harmonic transition-state theory on r2SCAN+rVV10//rev-vdW-DF2 predicts that the reaction CH3CH2I* → CH2CH2I* + H* on Mo(110) precovered with 1.8 CH2CHCHCH2 per nm² (1.12 nm² cell) (remark: the same calculation in rev-vdW-DF2 missed its lab check on clean surfaces' barriers; the layer has a lower arrangement that the search missed; the saddle is mainly another motion than the bond's breaking; further bonds break past the saddle) has a log10 of the rate constant of the forward reaction in s⁻¹ at 200 °C of 12.5, a log10 of the rate constant of the forward reaction in s⁻¹ at 300 °C of 12.6 and a log10 of the rate constant of the forward reaction in s⁻¹ at 400 °C of 12.7.
RPBE on r2SCAN geometries predicts that vacancy-mediated migration of bismuth in NiSi2 (Fm-3m, #225) (replacing silicon, with a silicon-site vacancy as its partner) (remark: the same calculation in r2SCAN missed its lab check; an upper bound) has an extrinsic diffusion activation energy (fixed vacancy concentration) of 0.58 eV.